DFT results

Task: estimate the r2SCAN result for HfTi₂VSe₈ [P2/m] (remark: doubtful: it includes the strain energy of another functional's geometry).
Answer: enthalpy of formation -1.22 eV per atom

Q: What does HSE06 give for CaBiO₂I [Cmcm]?
A: The enthalpy of formation is -1.87 eV per atom.

Task: estimate the HSE06 result for Ag₉In₅ [P3m1].
Answer: enthalpy of formation 0.06 eV per atom

Q: What does AM05 give for Sr6SiGeO2 [Pmn21] (remark: doubtful: it includes the strain energy of another functional's geometry)?
A: The enthalpy of formation is -1.53 eV per atom.

Task: estimate the SevenNet-0 (machine-learned potential) result for GeSiO4 [Pmmm].
Answer: enthalpy of formation -2.10 eV per atom

Task: estimate the MACE-MPA-0 (machine-learned potential) result for MnP-type PdSi [Pnma].
Answer: enthalpy of formation -0.55 eV per atom
In the lab, it shows a formation enthalpy of -57.8 kJ/mol.

Task: estimate the BLYP result for LaGaTeSe [Pm].
Answer: enthalpy of formation -1.27 eV per atom

Task: estimate the OFR2 result for V₄Co₃Os [Im3̄m] (remark: doubtful: it includes the strain energy of another functional's geometry).
Answer: enthalpy of formation -0.20 eV per atom